Computed values

According to r2SCAN+rVV10, indium replacing hafnium in BaHfN2 (P4/nmm) (site fraction 1/8) (remark: doubtful: the moment doesn't fit the electron count, so bands are partly filled on this k-mesh) has a total spin magnetic moment of the cell of 0.704 Bohr magnetons and a maximum site-projected spin moment of 0.204 Bohr magnetons.

According to vdW-DF-cx, IrRh8 (I4/mmm) has a near-Fermi-level density of states (DOS, window half-width ≈ 0.4 eV) of 1.328 states/eV per atom.